Simulation summary

bare Cu(111), ordered monolayer of the carboxylic acid C7H6O2 (R-COOH → RCOO* + ½ H2, R = phenyl) by BEEF-vdW on rev-vdW-DF2 geometries (remark: not checked against measurements; a small difference, which magnifies errors) => reaction energy per added molecule (on going from 3.64 to 4.55 per nm², negative if favourable) -0.9 eV, reaction energy per added molecule (on going from 4.55 to 5.21 per nm², negative if favourable) 2.0 eV
amorphous SiO₂ with 4.1×10¹⁴ OH/cm², inhibitor layer of methoxytrimethylsilane (bound by SiMe3(OMe) + H* → SiC3H9* + CH4O), 1.45 nm² supercell by rev-vdW-DF2//r2SCAN+rVV10 (remark: r2SCAN+rVV10 missed its lab check on layers' densities and losses; one patch of a glass that a learned potential made; the slab has a lower form; this layer may not form) => reaction energy per added molecule (from 0 to 0.7 per nm²) -0.44 eV, reaction energy per added molecule (from 0.7 to 1.4 per nm²) -0.46 eV, reaction energy per added molecule (from 1.4 to 2.1 per nm²) -0.22 eV, reaction energy per added molecule (from 2.1 to 2.8 per nm²) -0.01 eV, reaction energy per added molecule (from 2.8 to 3.4 per nm²) 0.36 eV
bare anatase TiO2(101), ordered monolayer of the phosphonic acid C12H27O3P (R-PO(OH)2 → RPO3H* + H*, R = dodecyl, H* on a surface anion) by rev-vdW-DF2 (remark: not checked against measurements; a small difference, which magnifies errors; at one density or more, protons moved, so the layer isn't quite the equation's product) => reaction energy per added molecule (on going from 3.45 to 5.17 per nm², negative if favourable) -2.3 eV
TiN (100), bare, inhibitor layer of bis(dimethylamino)dimethylsilane (bound by SiMe2(NMe2)2 → SiC4H12N* + C2H6N*), 1.78 nm² supercell by optB88-vdW//r2SCAN+rVV10 (remark: r2SCAN+rVV10 missed its lab check on layers' densities and losses) => reaction energy per added molecule (from 0 to 0.6 per nm²) -1.41 eV, reaction energy per added molecule (from 0.6 to 1.1 per nm²) -1.55 eV, reaction energy per added molecule (from 1.1 to 1.7 per nm²) 0.96 eV
pristine (1̄11) facet of monoclinic-phase HfO₂, ordered monolayer of the thiol C8H18S (R-SH → RS* + H*, R = octyl, H* on a surface anion) by r2SCAN+rVV10 on rev-vdW-DF2 geometries (remark: not checked against measurements; a small difference, which magnifies errors; at one density or more, protons moved, so the layer isn't quite the equation's product) => reaction energy per added molecule (on going from 2.29 to 4.58 per nm², negative if favourable) -1.4 eV
amorphous Al₂O₃ with 7.2×10¹⁴ OH/cm², inhibitor layer of ethanethiol (bound by EtSH + OH* → C2H5S* + H2O), 1.11 nm² supercell by HSE06-D3(BJ)//r2SCAN+rVV10 (remark: r2SCAN+rVV10 missed its lab check on layers' densities and losses; one patch of a glass that a learned potential made; the full layer is unfavourable at 200 °C and 100 Pa; the slab has a lower form) => reaction energy per added molecule (from 3.6 to 4.5 per nm²) 0.07 eV, reaction energy per added molecule (from 4.5 to 5.4 per nm²) 0.54 eV
unmodified Cu₂O (111) surface, ordered monolayer of the thiol C11H22S (R-SH → RS* + H*, R = undec-10-enyl, H* on a surface anion) by optB88-vdW on rev-vdW-DF2 geometries (remark: not checked against measurements; a non-stoichiometric surface may be more stable; a small difference, which magnifies errors; at one density or more, the molecules pull a cation off the surface, and may etch it; at one density or more, includes a rearrangement of the surface) => reaction energy per added molecule (on going from 3.23 to 4.84 per nm², negative if favourable) -2.8 eV
pristine (1̄11) facet of monoclinic-phase ZrO₂, ordered monolayer of the carboxylic acid C9H18O2 (R-COOH → RCOO* + H*, R = octyl, H* on a surface anion) by r2SCAN+rVV10 on rev-vdW-DF2 geometries (remark: not checked against measurements; a small difference, which magnifies errors) => reaction energy per added molecule (on going from 2.25 to 4.51 per nm², negative if favourable) -2.1 eV